Calculated properties

Crystal & Space group & Case & Method & Remark & Substitution energy [eV] \\
\hline
kesterite copper zinc tin sulfide & - & substitutional Pb on the Cu site (site 2 of 2), 1 in 8 & DFT (LDA) & doubtful: it includes the strain energy of another functional's geometry & 1.60 \\
TlLi$_3$Te$_3$ & Pm$\bar{3}$m & substitutional Mg on the Tl site, 1 in 8 & optB88-vdW & doubtful: it includes the strain energy of another functional's geometry & -1.31 \\
NbTa$_5$N$_6$ & Cm & substitutional Zr on the Ta site (site 4 of 4), 1 in 10 & r²SCAN+rVV10 & - & -1.22 \\
MgCdTe$_2$ & P3m1 & substitutional Sb on the Te site (next to 1 Cd and 3 Mg), 1 in 18 & DFT-r2SCAN & doubtful: it includes the strain energy of another functional's geometry & 2.43 \\
W3GeSi5 & Fmm2 & Ga substituting for Si (next to 3 Ge, 2 Si and 5 W), 1 in 15 & PET-OMat-S (machine-learned potential) & - & 0.56 \\
B2 FeCo & - & substitutional Sn on the Fe site, 1 in 16 & SevenNet-0 (machine-learned potential) & - & 0.94 \\
matlockite-type PbFBr & - & substitutional Cl on the Br site, 1 in 8 & DFT-PBE & doubtful: it includes the strain energy of another functional's geometry & -0.28 \\
Cd$_2$Mg$_2$SeTe$_3$ & Amm2 & substitutional Bi on the Se site, 1 in 4 & DFT (LDA) & doubtful: it includes the strain energy of another functional's geometry & 2.64 \\
LiZnN & F-43m & Mg substituting for Li, 1 in 16 & DFT-PBE & - & 1.20 \\
Sr2H3I & P-3m1 & Te substituting for I, 1 in 4 & DFT-PBE & doubtful & 1.50 \\
GeSiCSn & R3m & substitutional Bi on the Ge site (3-fold site), 1 in 8 & DFT-PBEsol & doubtful: it includes the strain energy of another functional's geometry & 1.49 \\
tetragonal strontium hafnium oxide & I4/mcm & substitutional P on the O site (6-fold site), 1 in 18 & DFT-PBEsol & - & 7.69 \\
AlInCu$_2$O$_4$ & P$\bar{3}$m1 & substitutional Zn on the Al site, 1 in 4 & DFT-PBE & - & 3.80 \\
ZrTi4N5 & R-3m & B substituting for N (site 1 of 3), 1 in 20 & MACE-MPA-0 (machine-learned potential) & - & 1.87 \\
tantalum(IV) sulfide & - & substitutional Sb on the Ta site in a sheet, 1 in 12 & PET-OMat-S (machine-learned potential) & - & 2.97 \\
MoTiHf$_2$Si$_4$ & Pm & substitutional Sn on the Si site (site 4 of 4), 1 in 16 & DFT-PBE & - & 2.18 \\